Computed values

Crystal; Symmetry; Case; Theory; Remark; Result
Ga₄In₂Te₅Se; -; two-dimensional (2D) nanosheet; EV93; doubtful; E_vac − E_CBM 3.11 eV
Ag₄La₅; C2/m; -; HSE06 hybrid DFT; doubtful: it includes the strain energy of another functional's geometry; E_f -0.19 eV/atom
Bi₂Zn₂Ca(112̄0) surface; P3̄m1; thickness t = 9.1 Å; HSE06 hybrid DFT; -; calculated band-gap energy 0.96 eV
ZnCaBa(110) surface; P4/mmm; thickness t = 5.5 Å; HSE06 hybrid DFT; -; vacuum work function 2.58 eV
Al₂FeRu; Fm3̄m; -; PET-OMat-S (machine-learned potential); -; "longitudinal wave speed c_L in a polycrystal 6.429 km s⁻¹; v_t (polycrystal) 3.243 km s⁻¹; Debye temperature Θ_D from the average sound velocity 462.2 K"
PtRhCa₆; Amm2; Vac(Ca)× defect (site 1 of 4), 24-atom supercell; HSE06 hybrid DFT; -; near-Fermi-level density of states (DOS, window half-width ≈ 0.4 eV) 0.496 states/eV per atom
3R-AlCuO₂; -; Ru(Al) defect, substitution level 1/7; HSE06 hybrid DFT; -; energy of substitution 5.77 eV
SnHf₈(100) surface; I4/mmm; thickness t = 4.7 Å; HSE06 hybrid DFT; -; vacuum work function 3.55 eV
V₂CaO₆(110) surface; C2/c; thickness t = 14.0 Å; HSE12; -; E_vac − E_CBM 3.10 eV
Ca₂NF(001) surface; Fd3̄m; thickness t = 9.9 Å; HSE06 hybrid DFT; -; "mean nearest-neighbour (NN) spacing 2.391 Å; film thickness (nucleus to nucleus) 7.522 Å; shortest interatomic distance 2.317 Å"
GaAuSe₂(010) surface; Pna2₁; thickness t = 12.8 Å; v2-sregTM; -; E_vac − E_CBM 3.85 eV
Nb2VO6; C2/m; -; rSCAN; -; total magnetic moment per atom 0.33 Bohr magnetons per atom
MnRb₂Se₂; Ibam; -; PBEsol+DMFT; not the ground state; "largest paramagnetic-state d-shell local moment at long times 4.783 Bohr magnetons; instantaneous d-shell moment (maximum over sites) 4.806 Bohr magnetons"
V4W3Cr; P4/mmm; (110) surface, 10.7 Å film; HISS; -; near-Fermi-level density of states (DOS, window half-width ≈ 0.2 eV) 0.667 states/eV per atom
CaIrNiP2; I-4m2; (100) surface, 9.9 Å film; TM; -; near-Fermi-level density of states (DOS, window half-width ≈ 0.2 eV) 0.514 states/eV per atom
Cu4Zn4Al; I4/mmm; -; PET-MAD-S 1.6 (machine-learned potential); -; lowest optical phonon frequency at Γ (imaginary shown as negative) 110.9 1/cm
CuCo₃LaC; P6/mmm; P(C) defect, substitution level 1/6; r2SCAN meta-GGA; -; "lattice parameter a 5.152 Å; unit-cell parameter c 6.716 Å; average distance from the impurity site to the 6 nearest atoms 2.110 Å; change in cell volume per atom 2.703 %"
MgAg2SiSe4; I-42m; -; optB88-vdW; -; "arithmetic mean of the Voigt and Reuss shear moduli 11.72 GPa; Hill Young's modulus E_H 32.75 GPa; elastic stiffness constant C11 61.52 GPa; elastic stiffness constant C12 47.63 GPa"
orthorhombic Cu2GeSe3; Imm2; (010) surface, 17.5 Å film; GGA-PBEsol; -; vacuum work function 4.79 eV
PtVMn₄C₂; Immm; -; HSE06 hybrid DFT; -; near-Fermi-level density of states (DOS, window half-width ≈ 0.4 eV) 0.492 states/eV per atom
SbSeCl; P6₃mc; Br(Se) defect, substitution level 1/18; r2SCAN+D4; doubtful; energy of substitution 0.10 eV
BiSn₂In₉; P4/mmm; Sn(In)× defect (site 3 of 4), 24-atom supercell, referenced to the pure elements; r2SCAN meta-GGA; -; ΔE_f 0.21 eV
cubic MoBaO₃; -; Sc(Ba) defect, 25% Sc-doped; HSEsol; doubtful: the cell's symmetry or starting geometry may have kept it from a lower structure; near-Fermi-level density of states (DOS, window half-width ≈ 0.4 eV) 0.433 states/eV per atom
GaLa₂N₃(001) surface; C2/c; thickness t = 11.9 Å; MS-B86bl; -; E_vac − E_CBM 1.82 eV
Pb6S2SeTe3; C2/m; -; r2SCAN meta-GGA; -; shortest interatomic distance 3.025 Å
SrLi₄As₂(112̄0) surface; R3̄m; thickness t = 6.6 Å; GGA-PBEsol; -; IP 3.88 eV
InScS₃; P2₁/m; two-dimensional (2D) nanosheet, 1L; vdW-DF2; doubtful: it includes the strain energy of another functional's geometry; E_f -1.28 eV/atom
ZnCdMgSe₃; P3m1; -; DD-r2SCANH; -; "calculated largest E_g near the Fermi energy 2.658 eV; calculated HOMO-LUMO energy gap ΔE_HL 2.658 eV"
Zn₉AgCo₂; P4/mmm; Ag(Co)× defect, 48-atom supercell; r2SCAN+rVV10; -; near-Fermi-level density of states (DOS, window half-width ≈ 0.4 eV) 0.389 states/eV per atom
In₄Ag₅; P1̄; -; r2SCAN+D3(BJ)-ATM; -; near-Fermi-level density of states (DOS, window half-width ≈ 0.4 eV) 0.318 states/eV per atom
Hf₃SSe₅; Cm; -; evGW0@r2SCAN; -; calculated band-gap energy 1.34 eV
CaBa₃Te₄; P2/c; -; DD-r2SCANH; -; "calculated largest E_g near the Fermi energy 2.715 eV; calculated HOMO-LUMO energy gap ΔE_HL 2.715 eV"